DFT results

With GW (G0W0@PBEsol), we obtain for Li₂TaNbO₆ (space group R3) a calculated direct gap E_g,dir of 5.154 eV.
Calculations on Sr₂H₃I (space group P-3m1) (+2% [1-100] uniaxial strain, lateral dimensions fixed) with HSE06@PBE yield a calculated direct gap E_g,dir of 3.535 eV.
With DFT-PBEsol, we obtain for CaLa2S4 (space group I-42d) (+2% biaxial strain in the (001) plane, other dimensions held) a calculated direct gap E_g,dir of 2.168 eV. In the lab, unstrained CaLa2S4 (Th3P4 type, I-43d) shows a band gap of 2.7 eV (powder).
Calculations on zinc-blende ZnS (-3.6% biaxial strain in (001), no Poisson relaxation) with DFT-PBEsol yield a calculated direct gap E_g,dir of 2.361 eV. When ZnS (sphalerite, F-43m) is measured, the band gap is 3.8 eV (p-type).